Calculated properties

PBEsol on HSE06 geometries predicts that a F_i-Li_Zn pair in InGaZnO4 (P2/m) (Ga and Zn ordered in rows, charge +1, spin 3/2, about C1 symmetry, nucleus: In with 6 O at 2.15 to 2.25 Å, 5.08 Å from the atom with the most spin) (remark: the isotropic part lacks core polarization) has an isotropic ¹¹⁵In hyperfine coupling a of -6.04 MHz and an axial ¹¹⁵In hyperfine coupling b (A∥ = a + 2b) of 0.14 MHz. r2SCAN on HSE06 geometries predicts that a Ti_In-N_O pair in bixbyite In2O3 (charge +3, spin 1/2, on the In site with 6 O at a mean 2.19 Å, about C1 symmetry, nucleus: In with 5 O at 2.11 to 2.18 Å, 2.63 Å from the atom with the most spin) (remark: the isotropic part lacks core polarization) has an isotropic ¹¹⁵In hyperfine coupling a of -48.7 MHz and an axial ¹¹⁵In hyperfine coupling b (A∥ = a + 2b) of 6.47 MHz.